Computed values

When F substituting for O paired with H at an interstitial site (F_O–H_i) in α-quartz silicon(IV) oxide (charge -1, spin 1/2, about C1 symmetry, nucleus: Si with 3 O at 1.64 to 1.66 Å, 1 H at 1.82 Å and 1 Si at 2.58 Å, with the most spin) is calculated with PBEsol on HSE06 geometries (remark: this charge is never the stable one), the Voronoi spin population of the atom is 0.374 electrons. We ran LDA on r²SCAN+rVV10 geometries on a shorted metal-ferroelectric-metal structure of Pca2_1 Hf0.5Zr0.5O2(001) with Mo(110) as top and bottom electrodes (single-domain ordered alloy film of 8 cation planes, atomically sharp contacts to bcc molybdenum strained to match it, P with respect to cubic fluorite, 1/2 additional fluorine per outermost cation at the upper contact, polarized toward that contact) (remark: not checked against measurements) and found that its E_⊥ in the film (normal to the film plane, negative if opposing P) is 0.5 MV/cm. We ran transition-state theory on r²SCAN+rVV10 on trichloro(cyclopentadienyl)hafnium adsorbed on β-Si3N4(0001) surface with OH and NH densities of 6.0 and 6.0 nm⁻², respectively (1.50 nm² periodic slab model) (remark: not checked against measurements; includes a surface proton's move; the slab has a lower form) and found that its Arrhenius activation energy of molecular desorption at 250 °C is 1.10 eV, its log10 of the prefactor of molecular desorption in s⁻¹ at 250 °C is 18.8, its log10 of the molecular desorption rate constant in s⁻¹ at 150 °C is 5.7, its log10 of the molecular desorption rate constant in s⁻¹ at 250 °C is 8.2, its log10 of the molecular desorption rate constant in s⁻¹ at 350 °C is 9.9 and its log10 of the molecular desorption rate constant in s⁻¹ at 450 °C is 11.1. When a Sr vacancy defect (Vac_Sr) in tetragonal strontium titanium trioxide [No. 140] (charge -1, spin 1/2, about C1 symmetry, nucleus: Sr with 12 O at 2.63 to 2.88 Å, 2.78 Å from the atom with the most spin) is calculated with DD-PBE0 on HSE06 geometries (remark: this charge is never the stable one; some of the distortion may be the host's own), the C_Q(⁸⁷Sr) is 4.91 MHz and the Voronoi spin population of the atom is -0.003 electrons. When ZrCuSi [No. 62] (r²SCAN geometry, b < a < c setting) is calculated with PBEsol, the (ρ₀λ)_a, constant mean free path is 13.7 ×10⁻¹⁶ Ω m², the (ρ₀λ)_b, constant mean free path is 24.7 ×10⁻¹⁶ Ω m², the ρλ along the c axis at constant λ is 24.2 ×10⁻¹⁶ Ω m² and the ρλ (constant λ, from direction-averaged σ) is 19.3 ×10⁻¹⁶ Ω m². We ran r²SCAN+rVV10 on the SnS-type SnSe monolayer (at +4% strain along the zigzag axis with the other axis held, uniform polarization reversal at fixed lattice, at the transition state) (remark: not checked against measurements) and found that its d_min(Sn–Se) for Sn with CN = 5 is 2.67 Å and its max d(Sn-Se) for CN(Sn) = 5 is 3.42 Å. We ran r²SCAN+rVV10 on one He atom in Si40C44H60 model of a-SiC:H at 42 at% H (energetically preferred site in one glass model, centered 2.37 Å from the nearest atom of the unperturbed network, closest approach He–H at 2.40 Å, guest at rest) (remark: the glass is a bond-switching model) and found that its q_Bader(He) is -0.01 e, its largest atomic displacement u_max (glass atoms only) is 0.04 Å and its deformation energy of the glass is 0.00 eV. We ran r2SCAN on CsCl-type LaAg [Pm-3m] (r2SCAN structure) (remark: the lattice has imaginary phonons at 295 K in one or more functionals) and found that its ρ₀λ product (constant mean free path approximation) is 12.2 ×10⁻¹⁶ Ω m². When the reaction HfCl4 → HfCl3* + Cl* (dissociative adsorption) on bare bixbyite In2O3(111) (1.78 nm² cell) is calculated with r²SCAN+rVV10 (remark: not checked against measurements; other bonds change too), the ΔE_ads before reaction (negative if bound) is -2.75 eV and the reaction energy relative to the separated reactants is -2.82 eV. We ran ωB97M-V/SMD//B3LYP-D4 on the second intermediate in the aqueous cleavage of the Si-N bond of Si(OH)3-NHSiH3 (a cluster model of silicon nitride) by water (helped by NH4⁺) (3 further explicit waters, etchant at 1 mol/L, associative path; at this point: adduct) and found that its bond order (Wiberg) of the Si–N linkage to the departing fragment is 0.38, its IAO net charge q(Si) of the central atom is 1.85 e and its leaving N atom charge (IAO) is -0.93 e. We ran r²SCAN+rVV10//rev-vdW-DF2 on an adlayer of RuCp on Ru(10-15) (periodic surface cell of 1.69 square nanometres) (remark: not checked against measurements; a forced packing, past saturation) and found that its adsorbate formation energy averaged over the layer, 4.7 nm⁻², with chemical potentials set by Ru(s), CH4(g) and H2(g) is 5.66 eV. We ran CCSD(T)//ωB97X-D3(BJ) on the splitting of a free CHFClI molecule into neutral CFClI and H fragments (remark: not checked against measurements) and found that its bond dissociation energy D_0 is 4.06 eV. We ran ωB97M-V//ωB97X-D3(BJ) on the reaction of SiH2Cl2 with (CH3)2NNH2 to form SiHCl2NHN(CH3)2 and H2 in the gas phase (remark: this method missed its lab check on activation energies) and found that its enthalpic barrier at 298 K from infinitely separated reactants along the singlet reaction path is 136.8 kJ mol⁻¹. We ran HSE06-D3(BJ)//r²SCAN+rVV10 on the reaction AsH3(g) → AsH2* + H* (dissociative adsorption) at the two atoms of one dimer (bare Si and bare Si) on clean Si(001)-2×1, with one Ga atom just under the site (2.36 nm² cell) (remark: not checked against measurements) and found that its reaction energy relative to the separated reactants is -2.52 eV. We ran HISS on interstitial O2 in an amorphous In–Ga–Zn oxide with atomic ratio In:Ga:Zn = 2:1:3 (site: beside a void, species at charge 0: triplet O2, metal bonds: Zn at 2.15 Å for one O and none for the other, Fermi level: CBM, reference: O2 gas) (remark: a learned potential made the glass; not checked against measurements, and a related check on crystals missed; without dispersion; one site in one model) and found that its formation energy in charge state 0 is 1.50 eV, its formation energy in charge state -1 is 0.27 eV and its formation energy in charge state -2 is -0.02 eV. We ran optB88-vdW//rev-vdW-DF2 on the reaction TiBr4(g) + 13/3 Al(CH3)3(g) + 13/2 H2(g) → Al3Ti(s) + 4/3 AlBr3(g) + 13 CH4(g) (remark: this method missed its lab check, putting depositions too far uphill) and found that its electronic energy change of the reaction, ΔE is -8.70 eV, its Δ_rG at 200 °C, p_i = 1 bar for every gas is -7.82 eV, its Δ_rG at 300 °C, p_i = 1 bar for every gas is -7.86 eV and its Δ_rG at 400 °C, p_i = 1 bar for every gas is -7.86 eV. We ran B2GP-PLYP-D3(BJ)//ωB97X-D3(BJ) on the gas-phase ion-pair formation e⁻ + GaF3(C2H4) → GaF3⁻ + C2H4⁺ + e⁻ (remark: not checked against measurements) and found that its thermochemical threshold at 0 K is 9.18 eV. When the gas-phase reaction Hf(MeCp)2(CH3)2 + HOSiH2OSiH2OH → Hf(OSiH2OSiH2OH)(MeCp)2(CH3) + CH4 (second reactant: a molecular model of a pair of neighbouring silanols; surface modeled: silica) is calculated with ωB97X-D3(BJ), the length of the new hafnium–oxygen bond in the first reaction product is 1.98 Å, the Mayer bond index for the Hf-O bond formed in the first product is 0.92, the Hirshfeld charge of Hf in the first product is 0.58 e, the r(H–C) for the bond formed in the second product is 1.10 Å and the H–C Mayer bond order in the second product (new bond) is 1.00. We ran r2SCAN on a vacant O site near the interface of the Hf0.5Zr0.5O2/SiO2 stack on the (001) face of Si (0.1 Å into the amorphous SiO2 from interface 3, the second interface of SiO2 with Hf0.5Zr0.5O2, at a site bonded to 2 Hf + 1 Zr, Fermi level at the VBM of Si, against O2 molecules) (remark: one site in one model; not checked against measurements) and found that its defect formation energy in charge state +1 is 6.02 eV and its defect formation energy in charge state 0 is 6.16 eV. We ran LDA on wurtzite-structure GaN with 25% of its cation sites occupied by Sc (zero stress, one Ga36Sc12N48 special quasirandom structure (SQS), single-domain) (remark: not checked against measurements) and found that its piezoelectric tensor component e33 is 1.58 C/m², its piezoelectric tensor component e31 is -0.56 C/m², its piezoelectric tensor component e15 is -0.29 C/m² and its piezoelectric stress constant e31,f of a clamped thin film is -1.29 C/m². When the reaction Ni* + Hhfac(g) → Ni(hfac)* + H* (on O) at a top Ni atom (originally bonded to 5 O) on clean NiO(100) (in-plane supercell area: 1.38 nm2) is calculated with r²SCAN+rVV10 (remark: not checked against measurements), the energy change on ligand uptake is -2.08 eV. We ran HSE06-D3//r²SCAN+rVV10 on Cl2 adsorbed on Si0.5Ge0.5(100)-(2×1), with one H on each dimer atom (coverage 0.82 per nm², reacted: split into Cl (on Ge) and Cl (on Si), 1 Cl-Cl bond opened) (remark: not checked against measurements; one random arrangement of the alloy; other products may be lower) and found that its adsorption energy with surface reaction, referenced to the gas-phase molecule (exothermic negative) is -3.46 eV. We ran harmonic transition-state theory on r²SCAN+rVV10//rev-vdW-DF2 on the reaction CH2CHCH* + O* → CHCHCH* + OH* on the Ni(111) surface (remark: the same calculation in rev-vdW-DF2 missed its lab check on barriers) and found that its log10 k_fwd (s⁻¹ per site, unit coverages) at 200 °C is 2.3, its log10 k_fwd (s⁻¹ per site, unit coverages) at 300 °C is 4.2, its log10 k_fwd (s⁻¹ per site, unit coverages) at 400 °C is 5.6 and its log₁₀(k_−1/s⁻¹), reverse step, per site with θ = 1 for each reacting adsorbate, T = 300 °C is 3.6. We ran PBE0-D3(BJ)//ωB97X-D3(BJ) on the gas-phase dissociative ionization e⁻ + GaH(NMe3) → GaH + NMe3⁺ + 2 e⁻ (remark: not checked against measurements) and found that its thermochemical threshold at 0 K is 8.17 eV.